{"compound": "VTaO₅", "space_group": "P2/m, #10", "system": "+2% (001) biaxial strain", "method": "GGA-PBEsol", "longest distance from O to its first shell of neighbours [Å]": 1.961, "strain normal to the (001) plane [%]": -0.769}
{"compound": "CuInO", "space_group": "C2/c, #15", "system": "external pressure of 10 GPa", "method": "r²SCAN", "longest distance from O to its first shell of neighbours [Å]": 1.835, "change in volume [%]": -15.68}
{"compound": "Ti2S3O", "space_group": "Amm2", "system": "+1.6% uniaxial strain along [010]", "method": "GGA-PBEsol", "longest distance from O to its first shell of neighbours [Å]": 2.037, "mean transverse strain [%]": -0.221}
{"compound": "AlIn₂Cu₃O₆", "space_group": "C2/m, #12", "system": "under uniaxial strain of +2% in the [100] direction", "method": "GGA-PBEsol", "longest distance from O to its first shell of neighbours [Å]": 2.184, "mean transverse strain [%]": -0.754}
{"compound": "NbZr₂HfO₈", "space_group": "Pmm2, #25", "system": "+1.2% (001) biaxial strain", "method": "GGA-PBE", "longest distance from O to its first shell of neighbours [Å]": 2.088, "strain normal to the (001) plane [%]": -0.517}
{"compound": "ScCu3In2O6", "space_group": "C2/m", "system": "+0.5% uniaxial strain along [010]", "method": "GGA-PBEsol", "longest distance from O to its first shell of neighbours [Å]": 1.826, "mean transverse strain [%]": -0.125}
{"compound": "ordered Ga₁.₅Al₀.₅O₃", "space_group": "Cm, #8", "system": "+1.5% (001) biaxial strain", "method": "GGA-PBEsol", "longest distance from O to its first shell of neighbours [Å]": 2.088, "strain normal to the (001) plane [%]": -0.891}
{"compound": "W₂O₅", "space_group": "Cmmm, #65", "system": "-0.5% (001) biaxial strain", "method": "rev-vdW-DF2", "longest distance from O to its first shell of neighbours [Å]": 2.184, "strain normal to the (001) plane [%]": 0.037}
{"compound": "WTiO₅", "space_group": "Amm2, #38", "system": "-2.4% (001) biaxial strain", "method": "r²SCAN", "longest distance from O to its first shell of neighbours [Å]": 2.070, "strain normal to the (001) plane [%]": 2.085}
{"compound": "BaSrZr2O6", "space_group": "Pmm2", "system": "-1.5% biaxial strain in the (001) plane", "method": "r²SCAN", "remark": "doubtful", "longest distance from O to its first shell of neighbours [Å]": 2.178}
{"compound": "NbTaO₅", "space_group": "P2/m, #10", "system": "+2.25% (001) biaxial strain", "method": "GGA-PBE", "longest distance from O to its first shell of neighbours [Å]": 1.947, "strain normal to the (001) plane [%]": -0.767}
{"compound": "MoTeO₆", "space_group": "Pmn2₁, #31", "method": "rev-vdW-DF2", "longest distance from O to its first shell of neighbours [Å]": 2.002}
{"compound": "ordered Zr₀.₂₅Ti₀.₇₅O₂", "space_group": "Cmmm, #65", "method": "DFT-LDA", "longest distance from O to its first shell of neighbours [Å]": 2.060}
{"compound": "MgZnSiO4", "space_group": "C2/m", "system": "-3% uniaxial strain along [010]", "method": "r²SCAN", "longest distance from O to its first shell of neighbours [Å]": 1.660, "mean transverse strain [%]": 1.175}
{"compound": "orthorhombic perovskite TiBaO₃", "system": "-1% (001) biaxial strain", "method": "GGA-PBE", "longest distance from O to its first shell of neighbours [Å]": 1.986, "strain normal to the (001) plane [%]": 0.532}
{"compound": "VTiO₄", "space_group": "Cmmm, #65", "system": "under uniaxial strain of -2% in the [001] direction", "method": "GGA-PBE", "longest distance from O to its first shell of neighbours [Å]": 2.032, "mean transverse strain [%]": 0.642}
{"compound": "beta′-MoO₃", "system": "+1% (001) biaxial strain", "method": "GGA-PBEsol", "longest distance from O to its first shell of neighbours [Å]": 1.916, "strain normal to the (001) plane [%]": -0.141}
{"compound": "brookite TiO₂", "system": "-0.8% (010) biaxial strain", "method": "GGA-PBE", "longest distance from O to its first shell of neighbours [Å]": 2.084, "strain normal to the (010) plane [%]": 0.853}
{"compound": "NbAlO₄", "space_group": "Cmmm, #65", "system": "+0.8% (010) biaxial strain", "method": "GGA-PBE", "longest distance from O to its first shell of neighbours [Å]": 2.000, "strain normal to the (010) plane [%]": -0.519}
{"compound": "VTiHf₂O₈", "space_group": "C2/m, #12", "system": "-1.6% (001) biaxial strain", "method": "GGA-PBEsol", "longest distance from O to its first shell of neighbours [Å]": 2.076, "strain normal to the (001) plane [%]": 2.061}
{"compound": "ordered Sn₀.₅Si₀.₅O₂", "space_group": "Cmmm, #65", "system": "-0.5% (010) biaxial strain", "method": "GGA-PBEsol", "longest distance from O to its first shell of neighbours [Å]": 2.283, "strain normal to the (010) plane [%]": 0.115}
{"compound": "Nb₂TaAsO₁₀", "space_group": "Pm, #6", "system": "external pressure of 2.5 GPa", "method": "GGA-PBE", "longest distance from O to its first shell of neighbours [Å]": 1.936, "change in volume [%]": -10.47}
{"compound": "LuYLa₂O₆", "space_group": "P2₁/c, #14", "system": "+2% (001) biaxial strain", "method": "GGA-PBE", "longest distance from O to its first shell of neighbours [Å]": 2.571, "strain normal to the (001) plane [%]": -1.919}
{"compound": "ordered Hf₀.₅Zr₀.₅O₂", "space_group": "P2₁, #4", "system": "-2.4% (001) biaxial strain", "method": "GGA-PBEsol", "longest distance from O to its first shell of neighbours [Å]": 2.262, "strain normal to the (001) plane [%]": 2.525}
{"compound": "GaVO4", "space_group": "Cmmm", "method": "GGA-PBEsol", "longest distance from O to its first shell of neighbours [Å]": 2.067}
{"compound": "Mo₂O₃S₃", "space_group": "C2/m, #12", "system": "external pressure of 5 GPa", "method": "GGA-PBEsol", "longest distance from O to its first shell of neighbours [Å]": 1.867, "change in volume [%]": -3.305}
{"compound": "BaSrTi2O6", "space_group": "Cm", "system": "+3% biaxial strain in the (001) plane", "method": "GGA-PBEsol", "longest distance from O to its first shell of neighbours [Å]": 2.213, "strain normal to the (001) plane [%]": -2.211}
{"compound": "CaCO₃", "space_group": "Ama2, #40", "system": "external pressure of 5 GPa", "method": "GGA-PBE", "longest distance from O to its first shell of neighbours [Å]": 1.297, "change in volume [%]": -8.326}
{"compound": "CoNi3O4", "space_group": "P2/m", "system": "+1.5% uniaxial strain along [100]", "method": "GGA-PBEsol", "longest distance from O to its first shell of neighbours [Å]": 2.098, "mean transverse strain [%]": -0.579}
{"compound": "NaH₂OCl", "space_group": "Cmcm, #63", "system": "external pressure of 1.5 GPa", "method": "GGA-PBEsol", "longest distance from O to its first shell of neighbours [Å]": 0.995, "change in volume [%]": -5.628}
{"compound": "In₂ZnO₄", "space_group": "Pnma, #62", "system": "under uniaxial strain of +1.2% in the [100] direction", "method": "GGA-PBEsol", "longest distance from O to its first shell of neighbours [Å]": 2.249, "mean transverse strain [%]": -0.512}
{"compound": "brannerite-type V₂ZnO₆", "system": "external pressure of 2 GPa", "method": "r²SCAN", "longest distance from O to its first shell of neighbours [Å]": 1.838, "change in volume [%]": -2.332}